Simulation summary

Compound & Symmetry & Case & Method & Remark & Result \\
\hline
crystalline SiO2 in the α-cristobalite form, (101) face, with 4.9 F atoms/nm² & - & ligand transfer F* + SiCl2(CH3)2 → Cl* + SiFCl(CH3)2, which hands Cl to a top Si atom (originally bonded to 3 O and 1 F), A = 1.63 nm² per surface cell & ωB97M-V//r2SCAN+rVV10 & not checked against measurements & adsorption energy before reaction (negative if bound) -0.43 eV; reaction energy (from the separated reactants to the separated products) 0.05 eV; reaction energy (from the separated reactants to the adsorbed products, before desorption) -0.28 eV; desorption energy of the gaseous product 0.33 eV \\
amorphous indium gallium zinc oxide with an atomic ratio of In:Ga:Zn = 2:1:2 & - & O atom (bonded to 2 In and 2 Ga; 2.49 Å from the defect) at an O vacancy holding one H (charge +1; as H on metal; the missing O was bonded to 1 In and 2 Ga; nearest metals Ga at 2.1 Å, Ga at 2.4 Å, In at 2.7 Å, Zn at 3.2 Å and Zn at 3.2 Å) & HSE06 on r2SCAN geometries & such values missed their lab check; a learned potential made the glass & quadrupole coupling C_Q of ¹⁷O 4.14 MHz \\
electron-induced fragmentation of a free P(CF3) molecule into a singly charged phosphorus cation, neutral CF3 and 2 outgoing electrons & - & - & CCSD(T)//ωB97X-D3(BJ) & not checked against measurements & thermochemical threshold energy at 0 K 13.03 eV \\
dissociative electron capture by CuCl(NH2) in the gas phase giving CuCl + NH2⁻ & - & - & CCSD(T)//ωB97X-D3(BJ) & not checked against measurements & thermochemical threshold energy at 0 K 1.58 eV \\
the reaction BH2N(C(CH3)(NCH3))(CH3)* → Me-amd* + BH2* on Ru(10-15) & - & Me-amd: N,N'-dimethylacetamidinate & RPBE//rev-vdW-DF2 & - & activation barrier from the adsorbed reactant 0.41 eV; energy of the transition state relative to the gas-phase reactant -1.12 eV \\
NiCp2 adsorbed on Ni-terminated δ-Ni2Si(100) (axes b < a < c) & - & - & rev-vdW-DF2 & this method missed its lab check & adsorption energy (negative if bound) -1.74 eV; formation energy (against Ni(s), CH4(g) and H2(g)) 11.17 eV \\
unsupported 6-cation-layer (001) slab cleaved from ferroelectric o-ZrO2 (Pca21) & - & c is the polar axis, NH on O sites at 2 per 27 Å² on each surface, faces assigned from the as-cleaved polarization & one-shot HSE06 on r2SCAN+rVV10 orbitals and geometries & not checked against measurements; the film left that phase as it relaxed, and what it became depends on the search & excess energy per surface area (mean of both faces, relative to the crystal and free NH3 and H2O at 0 K) 2.672 J/m²; energy relative to the bulk monoclinic (P21/c) phase and free NH3 and H2O at 0 K 804.3 meV per cation \\
Lu5Pb3 & P63/mcm & r2SCAN structure & r2SCAN+SOC + Boltzmann transport with a constant mean free path & the same calculation in r2SCAN missed its lab check & ordinary weak-field Hall coefficient at 295 K (negative if electron-like) (field along a) -13.7 ×10⁻¹⁰ m³/C; ordinary weak-field Hall coefficient at 295 K (negative if electron-like) (field along c) -5.87 ×10⁻¹⁰ m³/C; ordinary weak-field Hall coefficient at 295 K (negative if electron-like) (averaged over directions) -11.1 ×10⁻¹⁰ m³/C \\
OH-covered Cu2O(100) (5.6 bridging OH per nm²), a model for native Cu oxide & - & reaction C4H9S* + H2O → BuSH + OH* at a full inhibitor layer of butanethiol (bound by BuSH + OH* → C4H9S* + H2O; 5.6 per nm²), slab cell with a surface area of 1.43 nm² & rev-vdW-DF2//r2SCAN+rVV10 & r2SCAN+rVV10 missed its lab check on layers' densities and losses & activation barrier (from the adsorbed state) 2.06 eV; transition-state energy (relative to the separated reactants) 1.94 eV; reaction energy (from the separated reactants to the separated products) 1.29 eV \\
HBr attack on a GaCl2(H2O)-PH2 cluster representing GaP with Ga–P bond rupture in aqueous medium & - & route starting with metal binding of the new group, in 1 M pre-associated etchant with 3 extra explicit solvent waters & ωB97M-V/SMD//B3LYP-D4 & this method missed its lab check; includes the metal's uptake of water; the metal may hold too few waters & electronic energy of the product complex relative to the separated reactants -74.6 kJ/mol \\
(10-10) slab in vacuum with 6 cation layers cleaved from bulk wurtzite AlN (space group P6_3mc) & - & 2 by 1 cell, each surface having taken up 2 HCl for every 31 Å² & one-shot HSE06 on r2SCAN+rVV10 orbitals and geometries & not checked against measurements; sensitive to the arrangement of H; the k-mesh can miss a band edge & ionisation energy (mean of both faces) 7.69 eV; electron affinity (mean of both faces) 3.15 eV; calculated band gap (counting any surface states) 4.54 eV \\
amorphous In-Ga-Zn oxide (In:Ga:Zn = 2:1:1) & - & O atom (neighbours In at 2.06 Å (which has 5 O), In at 2.13 Å (6 O), In at 2.15 Å (5 O); 2.97 Å from the defect) at an O vacancy (charge +2; the missing O was bonded to 1 In and 2 Ga; nearest metals In at 2.1 Å, Ga at 2.6 Å, Ga at 2.7 Å, Zn at 3.2 Å and In at 3.3 Å), 1 eV broadening, energy scale calibrated to ZnO's measured peak & LAK with a full core hole on r2SCAN geometries & such values missed their lab check; a learned potential made the glass & onset of the O K-edge absorption (where the cross-section reaches 0.25 Mb) 531.00 eV; centroid of the O K-edge absorption (over 528 to 548 eV) 538.10 eV; peak energy of the O K-edge absorption (1st of 3 peaks) 533.2 eV; peak energy of the O K-edge absorption (2nd of 3 peaks) 537.8 eV; peak energy of the O K-edge absorption (3rd of 3 peaks) 543.8 eV \\
clean (100)-oriented MgO surface & - & surface Mg atom (bonded to 5 O, and to Cl of the adsorbate; 0.1 Å above the adsorbate-free surface's top heavy atom) beside intact adsorbed MoO2Cl2, at a coverage of 0.71/nm² & r2SCAN ΔSCF on r2SCAN+rVV10 geometries & its lab check passed, but had no case like this; its calibration, in a metal, may not carry over; a bond of the surface opens & core-level Mg 2p3/2 binding energy (from the vacuum level of the adsorbate-free surface, calibrated to one measured line) 53.83 eV \\
an isolated pair of neutral Tc and Ta atoms & - & lowest electronic state found, relative to the separate atoms & scalar-relativistic MP2 & not checked against measurements; lacks spin-orbit coupling, which matters here & interaction energy (1.2 Å apart) 68.53 eV \\
monoclinic Ir-Bi compound IrBi2 & P2_1/c, #14 & crystal structure from r2SCAN, cell edges b, a, c in order of increasing length & r2SCAN + Boltzmann transport with a constant relaxation time & this method missed its lab check on Hall coefficients for a constant mean free path; without dispersion, so weakly bound layers or chains may lie too far apart; so anisotropic that a polycrystal's value can lie far from the mean & ordinary weak-field Hall coefficient at 295 K (negative if electron-like) (averaged over directions) 16.9 ×10⁻¹⁰ m³/C \\
the reaction Al(CH3)3Cl* + MoO2Cl* → Al(CH3)2Cl* + MoO2(CH3)Cl* on Mo(110) & - & - & harmonic transition-state theory on RPBE//rev-vdW-DF2 & only an estimate, as no saddle converged; further bonds break past the saddle & log10 of the backward rate constant in s⁻¹ (300 °C, per site at unit coverages) 0.4 \\
HfCp2Me2 adsorbed on TiN(111), with a full layer of O in the places of the next N, and H on one O in three & - & intact molecule, surface coverage 1.08 nm^-2 & r2SCAN+rVV10 & an idealized termination & net Bader charge on the adsorbate 0.05 e; work function change on adsorption -0.01 eV \\
aqueous cleavage of the Si-N bond of SiCl(OH)2-NHSiH3 (a cluster model of nitride with leftover Cl) by acid hydrolysis with H3O⁺ & - & plus 3 explicit H2O, etchant conc. 1 M, proceeding associatively & r2SCAN-D4/SMD//B3LYP-D4 & this method missed its lab check & Gibbs energy of the product complex relative to the separated reactants (25 °C) -29.4 kJ/mol \\
(100) silicon with a 2×1 dimer reconstruction and every dimer atom singly H-terminated & - & etch step (*O)2(*SiH)SiH + H2O2(g) → (*O)(*SiH)SiH(OH) + *OOH (H2O2 breaking the Si-O back bond; O inserted in two of its back bonds), 1.18 nm² slab model & RPBE//r2SCAN+rVV10 & not checked against measurements & reaction energy (from the separated reactants to the product) 0.30 eV \\
ligand-exchange channel of the gas-phase ZrCl4 + SiH3N(CH3)2 reaction leading to Zr(N(CH3)2)Cl3 + SiH3Cl & - & - & PBE0-D3(BJ)//ωB97X-D3(BJ) & not checked against measurements & reaction enthalpy at 298 K 15.9 kJ/mol \\
gaseous GeHBr & - & name: bromogermylene & PBE0-D3(BJ)//ωB97X-D3(BJ) & - & vertical ionization energy 9.32 eV \\
amorphous indium gallium oxide with an atomic In:Ga ratio of 1:2 & - & O atom (bonded to 1 In and 2 Ga; 2.72 Å from the defect) at an O vacancy holding two H (charge +2; as one H on metal and a hydroxyl; the missing O was bonded to 1 In and 2 Ga; nearest metals Ga at 1.8 Å, In at 2.1 Å, Ga at 2.2 Å, In at 3.3 Å and Ga at 3.6 Å) & DFT (r2SCAN) & such values missed their lab check; a learned potential made the glass; the structure isn't a minimum in HSE06 & quadrupole coupling C_Q of ¹⁷O 5.18 MHz; field-gradient asymmetry η 0.61 \\
CH3CH2CH3(ads) → CH3CH2CH2(ads) + H(ads) on CoSi(100) with mixed Co/Si termination & - & - & harmonic transition-state theory on RPBE//rev-vdW-DF2 & the reactant is unbound in this method, so this means little & log10 of the forward rate constant in s⁻¹ (200 °C) 3.2; log10 of the forward rate constant in s⁻¹ (300 °C) 4.7; log10 of the forward rate constant in s⁻¹ (400 °C) 5.7 \\
cubic C & Fd-3m, #227 & complex formed by a carbon interstitial and a carbon interstitial, charge +1, spin 1/2, about C2h symmetry, nucleus: C with 4 C at 1.33 to 1.54 Å, 1.33 Å from the atom with the most spin, mean of 4 alike & r2SCAN on HSE06 geometries & - & net spin on the atom (in its Voronoi cell) 0.006 electrons \\
cubic W & Im-3m, #229 & freestanding NW (wire axis ∥ [100], D = 0.76 nm), 9 atoms per unit cell, T = 300 K, transport along the wire axis & PBEsol on rescaled r2SCAN geometries & not checked against measurements & ballistic conductance (Fermi level shifted by -0.2 eV) 10.0 G₀; ballistic conductance (Fermi level shifted by -0.1 eV) 12.2 G₀; ballistic conductance (Fermi level shifted by +0.1 eV) 11.2 G₀; ballistic conductance (Fermi level shifted by +0.2 eV) 10.5 G₀ \\
polar orthorhombic (Pca21) HfO2 with Ga on 18.8% of the cation sites and compensating vacancies on 4.69% of the O sites & - & stress-free, one quasi-random Hf26Ga6O61 cell, uniform polarization reversal with oxygen crossing the cation planes, through Pbcm & DFT-LDA & the same calculation in r2SCAN+rVV10 missed its lab check; real films switch at far lower fields & intrinsic coercive field from the path's steepest slope (forward) 14.7 MV/cm; intrinsic coercive field from the path's steepest slope (backward) 19.8 MV/cm \\
a-Si3N4 with 4.3 NH2/nm² and 4.3 NH/nm² & - & reaction Ru(tmm)(CO)3 → Ru(tmm)(CO)2* + CO (Ru(tmm)(CO)3 = tricarbonyl(trimethylenemethane)ruthenium) at a full inhibitor layer of butylamine (bound by BuNH2 → C4H11N*; 1.7 per nm²), slab cell with a surface area of 1.16 nm² & r2SCAN+rVV10 & not checked against measurements; its edge-sharing tetrahedra may be unusually reactive; one patch of a glass that a learned potential made; the reference layer relaxed to a lower form; the slab has a lower form & reaction energy (from the separated reactants to the adsorbed products) 0.31 eV; reaction energy (from the separated reactants to the separated products) 0.46 eV \\
cubic Y2O3 & - & palladium in an interstitial position & hybrid DFT (HSE06) & a further charge may be stable; a lower state may be missing; this method missed its lab check & highest stable charge 4 e \\
N on O's site in amorphous In-Zn oxide (In:Zn = 2:1) & - & at an O site originally bonded to In at 2.13 Å, In at 2.17 Å, In at 2.18 Å, In at 2.24 Å & hybrid DFT (HSE06) & a learned potential made the glass; not checked against measurements, and a related check on crystals missed; one site in one model & transition level above valence band (+1/-1) 1.68 eV \\
aqueous-phase reaction of HF2⁻ and NH4⁺ with the silicon cluster model Si(OH)3-SiH3 that breaks the Si–Si bond & - & associative reaction path, 1 M etchant as a preformed complex, 3 added explicit waters & PBE0-D3(BJ)/SMD//B3LYP-D4 & this method missed its lab check & Gibbs energy of the third intermediate relative to the separated reactants (with the bond broken and a new group on the center, 25 °C) 54.3 kJ/mol; Gibbs energy of the fourth transition state relative to the separated reactants (2 H transfers, 25 °C) 67.0 kJ/mol; Gibbs energy of the product complex relative to the separated reactants (25 °C) -91.4 kJ/mol \\
gaseous tris(diethylamido)gallium (Ga(NEt2)3) & - & N atom (bonded to 2 C and Ga; one of 3 alike), isolated molecule & RPBE ΔSCF on r2SCAN+rVV10 geometries & its lab check passed, but lacked some of these elements & core-level N 1s binding energy (from the vacuum level, calibrated to one measured line) 403.04 eV; core-level N 1s binding-energy shift (relative to N bonded to 3 H in gaseous NH3) -2.48 eV \\
low-density a-InGaZnO4 (ρ = 5.53 g/cm³) & - & O atom (bonded to 2 In and 2 Zn; 3.62 Å from the defect) at an O vacancy holding one H (charge -1; as H on metal; the missing O was bonded to 1 Ga and 2 Zn; nearest metals Ga at 1.6 Å, Zn at 2.4 Å, Zn at 2.8 Å, Zn at 3.3 Å and Ga at 3.3 Å) & DFT (r2SCAN) & such values missed their lab check; a learned potential made the glass; metals trap two of the electrons, and in HSE06 such forms are almost never as stable as charge +1 & quadrupole coupling C_Q of ¹⁷O 1.23 MHz; field-gradient asymmetry η 0.18 \\